Simulation summary

compound & symmetry & method & bulk modulus [GPa] \\
\hline
Ti$_{2}$AuS$_{4}$ & Fd$\bar{3}$m, no. 227 & r²SCAN & 98 \\
AlPtPdY & P6$_{3}$mc, no. 186 & r²SCAN & 125 \\
Al$_{2}$SrTe$_{4}$ & I422, no. 97 & r2SCAN+rVV10 & 29 \\
LuNi4Cd & F-43m & r²SCAN & 155 \\
SnFe$_{4}$Hf & F$\bar{4}$3m, no. 216 & r²SCAN & 83 \\
ordered SrSn$_{0.5}$Ge$_{0.5}$ & P2$_{1}$/m, no. 11 & r²SCAN & 39 \\
Ga$_{4}$Ni$_{2}$HfSc & Amm2, no. 38 & r²SCAN & 137 \\
SrZnSb & C2/m & r2SCAN+rVV10 & 43 \\
Ag$_{7}$Te & Fm$\bar{3}$m, no. 225 & r²SCAN & 86 \\
Ir$_{3}$SrSi$_{2}$ & Imma, no. 74 & r²SCAN & 186 \\
BaCo(SeO3)2 & C2/c & r2SCAN+U & 44 \\
AgBaP & P2$_{1}$3, no. 198 & r2SCAN+rVV10 & 46 \\
Ga$_{2}$CuAsSe$_{2}$ & Cmc2$_{1}$, no. 36 & r²SCAN & 64 \\
Bi$_{2}$Ba$_{3}$ & P$\bar{3}$m1, no. 164 & r2SCAN+rVV10 & 27 \\
Ga$_{2}$Pd$_{3}$Mg & P4/mmm, no. 123 & r²SCAN & 129 \\
Ga$_{6}$LaCa$_{2}$ & P6/mmm, no. 191 & r²SCAN & 59 \\
RhPdZnIn & Pmmm & r²SCAN & 164 \\
Mo2CoRh5 & Amm2 & r²SCAN & 278 \\
Ga$_{4}$Co$_{4}$La$_{3}$ & I$\bar{4}$3m, no. 217 & r²SCAN & 79 \\
AlGaMgTe$_{4}$ & I$\bar{4}$, no. 82 & r2SCAN+rVV10 & 32 \\
CaCsSb & P4/nmm, no. 129 & r2SCAN+rVV10 & 20 \\
GaPt & P2$_{1}$3, no. 198 & r²SCAN & 192 \\
PdBa & Pnma, no. 62 & r²SCAN & 36 \\
Y$_{2}$AsTe & P6$_{3}$/mmc, no. 194 & r2SCAN+rVV10 & 76 \\